Simulation summary

According to r2SCAN, tetragonal InAl2P3 in I-4m2, #119 (+2% [001] uniaxial strain) has a length of lattice vector a of 3.940 angstrom, a c lattice constant of 17.19 angstrom, a calculated density of 3.258 g/cc, a mean NN distance of 2.409 angstrom, a minimum first-shell distance around P of 2.381 angstrom and a maximum distance from P to its first-shell neighbors of 2.535 angstrom.
According to PET-OMat-S (machine-learned potential), monoclinic Sr3Ca3CoCu2Al3 in Cm, #8 (remark: without LO-TO splitting) has a top zone-centre optical mode of 303 cm⁻¹.
According to PET-OMAD-S+D3(BJ) (machine-learned potential), monoclinic GaPS2Se2 in C2, #5 (remark: doubtful: it relaxed to a cell whose proportions differ from the given one's by over 8%; without LO-TO splitting) has a top zone-centre optical mode of 525 cm⁻¹.
According to r2SCAN, W2Si3C5 in P3m1 (remark: without LO-TO splitting) has a top zone-centre optical mode of 810 cm⁻¹.
At the WC level, trigonal LaSc2NO2 in P-3m1, #164 shows a calculated bandgap energy of 0.00 eV.
At the SevenNet-l3i5 (machine-learned potential) level, tetragonal Cd2Y6Ga3Si in I4mm, #107 shows a compression modulus of 63 GPa.
At the LDA level, NbIrAl2 in P4/mmm (remark: without LO-TO splitting) shows a top zone-centre optical mode of 410 cm⁻¹.
According to LDA, cubic BaNbO3 has a Poisson's ratio νH in the Hill approximation of 0.288, a speed of sound (longitudinal, polycrystalline) of 6.947 km/s, an isotropic aggregate VS of 3.787 km/s and a θD^el of 528.3 K.
According to M06-SX, triclinic BiSb3P4Se4 in P1, #1 (fixed BiSb3P4S4 cell) has a calculated bandgap energy of 1.24 eV.
At the r2SCAN level, tetragonal NbRhCo2 in P4/mmm, #123 shows a room-temperature resistivity of 10.2 uOhm cm.
According to PET-OMat-S (machine-learned potential), orthorhombic Ti4ZnCoN2 in Amm2, #38 (biaxially strained by +1.2% in the (010) plane) has a volume of 12.4 Å^3/atom.
At the HSE06 level, orthorhombic HgSiS in Pmn2_1, #31 (remark: doubtful: it relaxed to a cell whose proportions differ from the given one's by over 8%) shows a frequency of the lowest Γ-point optical mode (negative values denote imaginary frequencies) of 24.17 cm⁻¹.